## bulk GaAs (F-43m) in which Sc substitutes for 6.25% of the Ga (N_Sc = 1.4×10²¹ cm⁻³), periodic dopants in charge state q = 0, undoped lattice parameters from r2SCAN, w/o SOC
DFT-r2SCAN results
remark: not checked against measurements
electron–dopant scattering potential (rms matrix element × cell volume) for states 1.11 Å⁻¹ apart and 0.41 eV from the band edge: 72 eV Å³

## InAlP2 (P-4m2) with Te on 3.12% of the P sites (6.8×10²⁰ cm⁻³), ordered alloy, periodic array of neutral dopants, at the undoped r2SCAN lattice, no spin-orbit coupling
DFT-r2SCAN results
remark: not checked against measurements
electron–dopant scattering potential (rms matrix element × cell volume) for states 1.11 Å⁻¹ apart and 0.14 eV from the band edge: 91 eV Å³

## cubic SrTiO3 (Pm-3m) with F on 4.17% of the O sites (2.1×10²¹ cm⁻³), periodic array of neutral dopants, at the undoped r2SCAN lattice, no spin-orbit coupling
DFT-r2SCAN results
remark: not checked against measurements; forms that distort the whole host were lower
electron–dopant scattering potential (rms matrix element × cell volume) for states 0.80 Å⁻¹ apart and 0.09 eV from the band edge: 11 eV Å³

## cubic SrTiO3 (Pm-3m) with Hf on 3.7% of the Ti sites (6.2×10²⁰ cm⁻³), periodic array of neutral dopants, at the undoped r2SCAN lattice, no spin-orbit coupling
DFT-r2SCAN results
remark: not checked against measurements; forms that distort the whole host were lower
electron–dopant scattering potential (rms matrix element × cell volume) for states 0.54 Å⁻¹ apart and 0.04 eV from the band edge: 44 eV Å³

## Zn2SnO4 (P4122) with 6.25% W substitution for Zn (1.5×10²¹ cm⁻³), periodically repeated neutral dopants, site with 6 O neighbors and point symmetry 2, r2SCAN lattice constants of the pristine host, no SOC
LAK on r²SCAN geometries results
remark: not checked against measurements
electron–dopant scattering potential (rms matrix element × cell volume) for states 0.81 Å⁻¹ apart and 1.69 eV from the band edge: 9 eV Å³

## heavily doped InP (F-43m) with 1.56% substitution of In by Ga ([Ga] = 3.1×10²⁰ cm⁻³), ordered neutral dopants, r2SCAN+rVV10 lattice parameters of the pristine host, spin-orbit coupling neglected
LAK on r²SCAN geometries results
remark: not checked against measurements
electron–dopant scattering potential (rms matrix element × cell volume) for states 0.93 Å⁻¹ apart and 0.88 eV from the band edge: 66 eV Å³

## heavily doped InSb (F-43m) with 3.12% substitution of Sb by P ([P] = 4.5×10²⁰ cm⁻³), ordered neutral dopants, r2SCAN+rVV10 lattice parameters of the pristine host, spin-orbit coupling neglected
TASK on r²SCAN geometries results
remark: not checked against measurements
electron–dopant scattering potential (rms matrix element × cell volume) for states 0.83 Å⁻¹ apart and 0.74 eV from the band edge: 140 eV Å³

## α-Ga2O3 (R-3c) with Ge on 3.12% of the Ga sites (1.3×10²¹ cm⁻³), periodic array of neutral dopants, at the undoped r2SCAN lattice, no spin-orbit coupling
DFT-r2SCAN results
remark: not checked against measurements
electron–dopant scattering potential (rms matrix element × cell volume) for states 0.70 Å⁻¹ apart and 1.31 eV from the band edge: 63 eV Å³